At the harmonic transition-state theory on RPBE//rev-vdW-DF2 level, the reaction N2H4* + O* → NH2NH* + OH* on Mo(110) precovered with 6.2 O per nm² (1.12 nm² cell) shows a log10 of the forward rate coefficient in s⁻¹ per surface site at 200 °C, for unit coverages of the reactants of 5.5, a log10 of the forward rate coefficient in s⁻¹ per surface site at 300 °C, for unit coverages of the reactants of 6.7, a log10 of the forward rate coefficient in s⁻¹ per surface site at 400 °C, for unit coverages of the reactants of 7.7 and a common logarithm of the rate constant of the back reaction in s⁻¹ per site, at 300 °C and unit coverages of 2.3.
According to harmonic transition-state theory on r²SCAN+rVV10//rev-vdW-DF2, the reaction CH$_{2}$C(CH)CH$_{2}$* + O* → CH$_{2}$C(C)CH$_{2}$* + OH* on the Ru(10-11) surface (remark: the same calculation in rev-vdW-DF2 missed its lab check on barriers) has a log10 of the forward rate coefficient in s⁻¹ per surface site at 200 °C, for unit coverages of the reactants of 0.1, a log10 of the forward rate coefficient in s⁻¹ per surface site at 300 °C, for unit coverages of the reactants of 2.4, a log10 of the forward rate coefficient in s⁻¹ per surface site at 400 °C, for unit coverages of the reactants of 4.0 and a common logarithm of the rate constant of the back reaction in s⁻¹ per site, at 300 °C and unit coverages of 1.7.